{"formula": "Li2RhGa", "sg": "F-43m", "xc": "DFT-PBEsol", "remark": "without LO-TO splitting", "top zone-centre optical mode [1/cm]": 443}
{"formula": "TaCu2Al", "sg": "P4/mmm", "xc": "DFT-PBEsol", "remark": "without LO-TO splitting", "top zone-centre optical mode [1/cm]": 295}
{"formula": "ZrOsCoGa", "sg": "F-43m", "xc": "PET-OMat-S (machine-learned potential)", "remark": "without LO-TO splitting", "top zone-centre optical mode [1/cm]": 215}
{"formula": "Zr6InBi", "sg": "Pm-3", "xc": "PET-MAD-S 1.6 (machine-learned potential)", "remark": "without LO-TO splitting", "top zone-centre optical mode [1/cm]": 207}
{"formula": "Tl2Cu3Se4", "sg": "Fmmm", "xc": "MACE-MPA-0 (machine-learned potential)", "remark": "doubtful: it relaxed to a cell whose proportions differ from the given one's by over 8%; without LO-TO splitting", "top zone-centre optical mode [1/cm]": 229}
{"formula": "LaPt2SbAs", "sg": "P4/nmm", "xc": "DFT-PBEsol", "remark": "without LO-TO splitting", "top zone-centre optical mode [1/cm]": 225}
{"formula": "Sc2SbTe", "sg": "R-3m", "xc": "DFT-PBEsol", "remark": "without LO-TO splitting", "top zone-centre optical mode [1/cm]": 224}
{"formula": "ZrNb2Mn", "sg": "P4/mmm", "xc": "vdW-DF2", "remark": "without LO-TO splitting", "top zone-centre optical mode [1/cm]": 235}
{"formula": "Bi2VAsO8", "sg": "I-4", "xc": "CHGNet 0.3.0 (machine-learned potential)", "remark": "without LO-TO splitting", "top zone-centre optical mode [1/cm]": 730}
{"formula": "Cu4Al3", "sg": "R3", "xc": "EAM (force field)", "remark": "without LO-TO splitting", "top zone-centre optical mode [1/cm]": 388}
{"formula": "KPb2F5", "sg": "I4/mmm", "xc": "rev-vdW-DF2", "remark": "without LO-TO splitting", "top zone-centre optical mode [1/cm]": 372}
{"formula": "caesium niobate", "sg": "P4mm", "xc": "WC", "remark": "without LO-TO splitting", "top zone-centre optical mode [1/cm]": 838}
{"formula": "CaAuCd3", "sg": "I4mm", "xc": "PET-OMat-S (machine-learned potential)", "remark": "without LO-TO splitting", "top zone-centre optical mode [1/cm]": 144}
{"formula": "C28H12F4N4O2S2", "sg": "P-1", "case": "at 2 GPa", "xc": "rVV10", "remark": "without LO-TO splitting", "top zone-centre optical mode [1/cm]": 3141}
{"formula": "CaCoSb2", "sg": "P4/nmm", "xc": "SevenNet-0 (machine-learned potential)", "remark": "without LO-TO splitting", "top zone-centre optical mode [1/cm]": 173}
{"formula": "PtCuGaIn", "sg": "F-43m", "xc": "DFT-HSE06", "remark": "without LO-TO splitting", "top zone-centre optical mode [1/cm]": 159}
{"formula": "LiAlS2", "sg": "I-42d", "xc": "DFT-HSE06", "remark": "without LO-TO splitting", "top zone-centre optical mode [1/cm]": 443}
{"formula": "Rb2Cd2AsBi", "sg": "P4mm", "xc": "PET-MAD-S 1.6 (machine-learned potential)", "remark": "without LO-TO splitting", "top zone-centre optical mode [1/cm]": 151}
{"formula": "CdAlSbSe", "sg": "R3m", "xc": "DFT-PBEsol", "remark": "without LO-TO splitting", "top zone-centre optical mode [1/cm]": 338}
{"formula": "La2NiHfO6", "sg": "R-3", "xc": "CHGNet 0.3.0 (machine-learned potential)", "remark": "not the ground state; without LO-TO splitting", "top zone-centre optical mode [1/cm]": 677}
{"formula": "ScPb2NbO6", "sg": "P4/mmm", "xc": "PET-OMat-S (machine-learned potential)", "remark": "without LO-TO splitting", "top zone-centre optical mode [1/cm]": 715}
{"formula": "Pt2Cu3Al5", "sg": "P4/mmm", "xc": "EAM (force field)", "remark": "doubtful: it relaxed to a cell whose proportions differ from the given one's by over 8%; without LO-TO splitting", "top zone-centre optical mode [1/cm]": 306}
{"formula": "C42H24N16Se2", "sg": "P-1", "xc": "rVV10", "remark": "without LO-TO splitting", "top zone-centre optical mode [1/cm]": 3180}
{"formula": "K4Cd4As2BiSb", "sg": "I4mm", "xc": "PET-MAD-S 1.6 (machine-learned potential)", "remark": "without LO-TO splitting", "top zone-centre optical mode [1/cm]": 159}
{"formula": "LiZnAs", "sg": "P63mc", "xc": "DFT-PBEsol", "remark": "without LO-TO splitting", "top zone-centre optical mode [1/cm]": 311}
{"formula": "Zr2V3Mo2", "sg": "R-3m", "xc": "MACE-MPA-0 (machine-learned potential)", "remark": "doubtful: it relaxed to a cell whose proportions differ from the given one's by over 8%; without LO-TO splitting", "top zone-centre optical mode [1/cm]": 216}
{"formula": "CuAl2SbSe2", "sg": "I-4m2", "xc": "PET-MAD-S 1.6 (machine-learned potential)", "remark": "without LO-TO splitting", "top zone-centre optical mode [1/cm]": 361}
{"formula": "L12 Ag3In", "xc": "DFT-PBEsol", "remark": "without LO-TO splitting", "top zone-centre optical mode [1/cm]": 157}
{"formula": "Ca2Ni2Al", "sg": "Immm", "xc": "MACE-MPA-0 (machine-learned potential)", "remark": "without LO-TO splitting", "top zone-centre optical mode [1/cm]": 295}
{"formula": "Ag12Ga3Au", "sg": "Fmm2", "xc": "PET-MAD-S 1.6 (machine-learned potential)", "remark": "without LO-TO splitting", "top zone-centre optical mode [1/cm]": 163}
{"formula": "Nb6Cu7", "sg": "R-3m", "xc": "DFT-HSE06", "remark": "without LO-TO splitting", "top zone-centre optical mode [1/cm]": 303}
{"formula": "PbFCl-type BaFI", "xc": "PBEsol+D3", "remark": "without LO-TO splitting", "top zone-centre optical mode [1/cm]": 253}